DFT results

1. glassy HfAl2O5, reaction Hf-O + NH3 → Hf-NH2 + H-O of one molecule with one Hf-O bond, at one 1.95 Å bond in a linkage with Hf–O–Al angle 161°, chosen for a low saddle-point energy, nearest neighbours 6 O for the attacked Hf and 1 Al plus 1 Hf for the leaving O: r2SCAN on r2SCAN+rVV10 geometries (remark: not checked against measurements; a learned potential made the glass; other bonds change too; the search is unsure in glasses with a metal; includes a lasting rearrangement of the glass) pre-reaction complex (PRC) formation energy from the free gas molecule and the empty glass host 1.08 eV
2. Al3Sc (space group Pm-3m), freestanding 3.07 nm (111) film, slab of 13 atomic layers, ordered F adlayer (3.5 atoms/nm²) on the top surface, 300 K, transport along [1-21]: PBEsol on rescaled r2SCAN geometries (remark: not checked against measurements) ballistic Landauer conductance per width 13.9 G₀/nm, ballistic electrical conductance divided by cross-section area 0.353 ×10¹⁵ S/m², per-area ballistic conductance ratio (G/A)/(G/A)_bulk 0.623, σ/σ_bulk (same constant τ) 0.399, fraction of the adsorbate-free film's ballistic conductance along the same lattice direction 0.955
3. amorphous indium gallium zinc oxide with an atomic ratio of In:Ga:Zn = 3:2:1, In atom (neighbours O at 2.05, 2.11, 2.13, 2.13 and 2.64 Å; nearest metal In at 3.21 Å; 2.4 Å from the defect) at an O vacancy (charge +2; the missing O was bonded to 2 In, 1 Ga and 1 Zn; nearest metals In at 2.4 Å, In at 2.5 Å, Ga at 2.6 Å, Zn at 2.9 Å and Zn at 3.0 Å): HSE06 on r2SCAN geometries (remark: such values missed their lab check, which had only other elements; a learned potential made the glass) ¹¹⁵In quadrupolar coupling constant C_Q -272 MHz, quadrupolar asymmetry parameter η_Q 0.43
4. β-Ga2O3 (space group C2/m), Pd on Ga's site, charge -1, spin 1, on the Ga site with 6 O at a mean 2.00 Å, about Cs symmetry, nucleus: O with 2 Ga at 1.79 Å and 1 Pd at 2.12 Å, 2.12 Å from the atom with the most spin: PBEsol on HSE06 geometries ¹⁷O isotropic hyperfine coupling constant -44.0 MHz, anisotropic part b of the ¹⁷O hyperfine interaction (A∥ = a_iso + 2b) -6.33 MHz, nuclear quadrupole coupling constant of ¹⁷O 6.77 MHz, spin density integrated over the atom's Voronoi cell 0.082 electrons
5. rutile SnO2 (space group P42/mnm), Tc on Sn's site, charge +2, spin 1/2, about D2h symmetry, nucleus: O with 3 Sn at 2.04 to 2.07 Å, 5.67 Å from the atom with the most spin, mean of 4 alike: DD-PBE0 on HSE06 geometries ¹⁷O isotropic hyperfine coupling constant -0.45 MHz, anisotropic part b of the ¹⁷O hyperfine interaction (A∥ = a_iso + 2b) -0.20 MHz, nuclear quadrupole coupling constant of ¹⁷O 6.65 MHz, spin density integrated over the atom's Voronoi cell 0.001 electrons
6. c-In2O3, pair made of an O interstitial and In-site Ga (O_{i}–Ga_{In}), lowest-energy configuration for each charge state: HSE06 (remark: the supercell may bias an open shell's anisotropy; not checked against measurements) ε(+1/0) − E_VBM at ΔV/V = -1.5% (hydrostatic) 1.081 eV, ε(+1/0) − E_VBM at ΔV/V = +1.5% (hydrostatic) 1.139 eV, (+1/0) transition level above the valence band maximum under -2% biaxial (001) in-plane strain, for the lowest-energy orientation 1.060 eV, (+1/0) transition level above the valence band maximum under +2% biaxial (001) in-plane strain, for the lowest-energy orientation 1.131 eV, (+1/0) charge transition level above the VBM at -1% strain under uniaxial stress along [110], most favorable defect orientation 1.110 eV, (+1/0) charge transition level above the VBM at +1% strain under uniaxial stress along [110], most favorable defect orientation 1.128 eV
7. monoclinic ZrO2, pair made of O-site N and Zr-site La (N_{O}–La_{Zr}), charge -1, spin 1/2, on the O site with 4 Zr at a mean 2.21 Å, about C1 symmetry, nucleus: O with 2 Zr at 1.98 to 2.07 Å and 1 La at 2.24 Å, 4.49 Å from the atom with the most spin: HSE06 (remark: this charge is never the stable one) ¹⁷O isotropic hyperfine coupling constant -8.20 MHz, anisotropic part b of the ¹⁷O hyperfine interaction (A∥ = a_iso + 2b) -2.77 MHz, nuclear quadrupole coupling constant of ¹⁷O 1.37 MHz, electric field gradient asymmetry parameter 0.29, spin density integrated over the atom's Voronoi cell 0.016 electrons, spin-up minus spin-down s occupation in the atom's PAW sphere 0.001 electrons
8. gas-phase addition MoO2(acac)2 + Si2H6 → MoO(SiH3O)(SiH3)(acac)2, acac: acetylacetonate: r2SCAN-D4//ωB97X-D3(BJ) (remark: not checked against measurements; a lower saddle may exist) 298 K activation enthalpy for the singlet channel measured from the separated-reactant asymptote 147.0 kJ/mol
9. sapphire (Al2O3), Al-site vanadium, total magnetic moment 2 μB for q = 0 and 3 μB for q = -1: HISS (remark: such values missed their lab check) Franck–Condon shift d_FC in charge state 0, from the geometry of charge state -1 1.23 eV, Huang-Rhys parameter for charge state 0, from the relaxed geometry of charge state -1 13, ħω_eff, charge state q = 0, along the 0/-1 configuration coordinate 85 meV, Franck–Condon shift d_FC in charge state -1, from the geometry of charge state 0 1.23 eV, Huang-Rhys parameter for charge state -1, from the relaxed geometry of charge state 0 14, ħω_eff, charge state q = -1, along the 0/-1 configuration coordinate 83 meV
10. gallium zinc oxide (amorphous, 1 Ga per 5 Zn), O atom (of a hydroxyl; neighbours Ga at 1.86 Å (which has 4 O), Zn at 2.05 Å (4 O); H at 0.983 Å; 0.98 Å from the defect) at interstitial H (charge -1; as a hydroxyl; nearest metals Ga at 2.4 Å, Zn at 2.4 Å, Zn at 2.8 Å, Zn at 3.0 Å and Zn at 3.1 Å): r2SCAN ΔSCF (remark: a learned potential made the glass; metals trap two of the electrons, and in HSE06 such forms are almost never as stable as charge +1; includes a lasting rearrangement of the glass; without the cell's charged background, about 0.2 eV higher per unit of positive charge) ΔE_B(O 1s) with respect to the pristine-film O average 1.44 eV
11. OH/H-terminated AlN(10-10) (one OH per surface Al, one H per surface N), etch step *Al + *NH + HCl(g) + H2O(g) → *Al-Cl + *NH-H + H2O(g) (HCl splitting its H-Cl bond over Al and NH, with H2O as the proton's relay), in-plane cell area of 0.93 nm²: r2SCAN+rVV10 (remark: not checked against measurements; the surface is metastable, as it has a lower form) energy change on co-adsorbing the two unreacted molecules (negative means bound) -1.09 eV, E(separated products) − E(separated reactants) 1.58 eV, energy of the adsorbed products relative to the separated reactants 1.06 eV
12. additional H atom in a-W2C, highest transition state along the easiest infinite diffusion path in a single cell, W neighbor distances 1.75/1.84/2.12 Å, no ZPVE: RPBE on rescaled r2SCAN geometries (remark: not checked against measurements; for H in metallic glasses such barriers are mostly above the measured ones; a learned potential made the glass) E_a for permeation from H2(g) per atom 0.95 eV, activation energy for diffusion 0.79 eV
13. hexagonal GeO2, O-site Br (Br_{O}): HSE06 (remark: a further charge may be stable; the carriers may be the host's own; a charge may not be stable; this method missed its lab check) highest stable charge state 3 e
14. C (space group Fd-3m), S on C's site next to S on C's site, charge -1, spin 1/2, about Cs symmetry, nucleus: C with 3 C at 1.52 to 1.55 Å and 1 S at 2.10 Å, 2.1 Å from the atom with the most spin: HSE06 isotropic HFCC for ¹³C 85.8 MHz, axial component b of the carbon-13 hyperfine tensor (A∥ = a + 2b) 13.1 MHz, spin density integrated over the atom's Voronoi cell 0.113 electrons, spin-up minus spin-down s occupation in the atom's PAW sphere 0.014 electrons, atomic p spin population ρ_p (PAW sphere) 0.072 electrons
15. TiSi2 (space group Fddd), freestanding 1.07 nm (001) film, a < b < c, 5 atomic layers thick, ordered Cl adlayer on the top surface at 5.1 atoms/nm²: PBEsol on rescaled r2SCAN geometries (remark: this method missed its lab check on elements' work functions) mean work function φ (upper and lower surfaces) 4.62 eV
16. 4H-SiC, pair made of Si-site Sc and Si-site Mg (Sc_{Si}–Mg_{Si}), lowest-energy configuration for each charge state: DD-r2SCAN (remark: the spin is unsure; not checked against measurements) lowest principal elastic dipole moment at charge -1 and E_F = E_v (positive sign: defect expands the lattice) 19.8 eV, intermediate principal double-force moment of the defect (elastic dipole, positive = expansive), charge -1, Fermi level at the top of the valence band 24.1 eV, maximum principal elastic dipole, charge -1, E_F − E_VBM = 0 (positive for expansion) 29.8 eV